ωB97M-V/SMD//B3LYP-D4 run on aqueous cleavage of the Si-O bond of Si(OH)3-OB(OH)3⁻ (a cluster model of borosilicate glass) by HF with HCl, microsolvated by 3 additional H2O, c(preassociated etchant) = 1 mol/L, associative path (remark: this method missed its lab check; in ωB97M-V/SMD it lies below a neighboring minimum, so is no barrier from that side) finished: ΔG of TS2 vs. separated reactants (H transfer, 25 °C) = -13.3 kJ/mol, ΔG(TS4) vs. separated reactants (H transfer, 25 °C) = -13.8 kJ/mol
PBEsol on HSE06 geometries run on α-Al2O3 in R-3c, interstitial Ir, charge 0, spin 1/2, about C1 symmetry, nucleus: O with 4 Al at 1.91 to 2.04 Å and 1 Ir at 2.36 Å, 2.36 Å from the atom with the most spin (remark: this charge is never the stable one) finished: isotropic hyperfine parameter a for ¹⁷O = -70.1 MHz, ¹⁷O dipolar hyperfine coupling T (A∥ = a_iso + 2T) = -10.5 MHz, ¹⁷O quadrupolar coupling constant CQ = 2.06 MHz, Voronoi spin population of the atom = 0.076 electrons
PBEsol run on a 3-atom Sb cluster on bare Ge(100), with buckled dimers (p(2×2)), lowest form found, unreacted with the surface (remark: the same calculation in r2SCAN+rVV10 missed its lab check; may include a change of the surface itself; the intact adatom is only metastable) finished: average adatom–adatom binding energy per atom of the cluster, isolated-adatom reference (positive = attractive) = 0.39 eV, ΔE for detaching one adatom to infinite separation on the surface = -0.05 eV
PBEsol run on wurtzite Al₀.₇₅Sc₀.₂₅N carrying Ca on the cation sublattice at 2.08% site occupancy and O on the anion sublattice at 2.08% site occupancy, zero pressure, single Al₃₅Sc₁₂CaN₄₇O SQS realization, uniform (no nucleation or domain walls) switching through the layered hexagonal structure (remark: not checked against measurements) finished: barrier height for polarization switching = 94.1 meV per formula unit, energy of the switched state relative to the initial state, with the dopant sites unchanged = 10.8 meV per formula unit, half the switched polarization along c = 113.8 μC cm⁻²
LAK on r²SCAN geometries run on amorphous Ga-Zn-O with Ga:Zn = 1:2, O atom (bonded to 1 Ga and 2 Zn; 3.08 Å from the defect) at interstitial H (charge -1; as H on metal; nearest metals Zn at 1.6 Å, Zn at 1.6 Å, Ga at 3.0 Å, Zn at 3.5 Å and Zn at 3.6 Å) (remark: such values missed their lab check; a learned potential made the glass; usually not the lowest form at this charge; includes a lasting rearrangement of the glass) finished: ¹⁷O quadrupole coupling constant (C_Q) = 4.31 MHz
LDA on PBEsol geometries run on cubic Mo in Im-3m, randomly distributed substitutional Sb on Mo sites, N_defects/N_sites = 12.0/100 finished: electronic density of states at the Fermi energy, N(EF) = 0.59 states/(eV atom)
HSE06 on r²SCAN geometries run on amorphous In-Ga-Zn oxide (In:Ga:Zn = 10:1:1), O atom (bonded to 3 In and 1 Ga at 1.85 to 2.38 Å), defect-free, quenched sample 5 (remark: such values missed their lab check; a learned potential made the glass) finished: ¹⁷O quadrupole coupling constant (C_Q) = -3.94 MHz
rev-vdW-DF2 run on HCO(ads) on Cl-precovered Rh(211) with an Cl areal density of 5.6 × 10^14 cm⁻², simulation cell of 1.07 nm² in the surface plane finished: shortest interfacial C–Rh bond, adsorbate C to surface Rh = 2.07 angstrom, shortest interfacial O–Rh bond, adsorbate O to surface Rh = 2.09 angstrom, C–H bond length in the adsorbate = 1.11 angstrom, C–O bond length in the adsorbate = 1.29 angstrom
LAK on r²SCAN geometries run on amorphous In-Ga-Zn oxide (In:Ga:Zn = 2:1:3), Ga atom (bonded to 5 O; 3.93 Å from the defect) at an O vacancy holding two H (charge 0; as two H on metals; the missing O was bonded to 4 In; nearest metals In at 2.2 Å, In at 2.3 Å, In at 2.4 Å, In at 2.8 Å and Zn at 3.0 Å) (remark: such values missed their lab check; a learned potential made the glass) finished: ⁷¹Ga quadrupolar coupling constant C_Q = -6.1 MHz
r²SCAN run on reconstructed bare monoclinic HfO₂(001), recoil ejection of O from the surface, T = 0 K, cell area A = 1.06 nm², outward recoil ⊥ surface, O bound to 3 substrate Hf atoms, height −1.59 Å relative to the topmost atom finished: average O-Hf bond length to the surface before the kick = 2.10 angstrom, q_Bader of the kicked O (before the kick) = -1.31 e, average net atomic charge (Bader) per Hf atom bonded to it before the recoil is applied = 2.57 e
RPBE on rescaled r²SCAN geometries run on tetragonal MoSi₂ in I4/mmm, sulfur hopping between interstitial positions (remark: not checked against measurements) finished: migration barrier for 3D diffusion without ZPE correction = 1.17 eV, migration energy Em for three-dimensional diffusion including r2SCAN ZPE = 1.13 eV
r²SCAN run on interstitial H defect in the near-interface region of an Al₂O₃/4H-SiC(0001) stack, 2.5 Å into the 4H-SiC from interface 2, the C face, (000-1), of 4H-SiC against Al2O3, bonded to 1 C + 1 Si at charge +1, bonded to 1 C at charge -1 (remark: one site in one model; the same calculation in HSE06 missed its lab check) finished: U_eff = E(q+1) + E(q−1) − 2E(q) at q = 0 = -0.01 eV